r2SCAN+rVV10 predicts that a single P adatom on the Ag(111) surface has a shortest adatom–Ag bond length at the global-minimum site of 2.41 angstrom, an elevation above the unadsorbed surface's outermost atom at the energetically lowest site of 1.67 angstrom, a q_Bader at the most stable adsorption site of -0.27 e, an abs(m_s) of the adatom from Hirshfeld partitioning, lowest-energy adsorption site of 0.00 Bohr magnetons and an energy in the hcp hollow less that in the fcc hollow of 0.083 eV.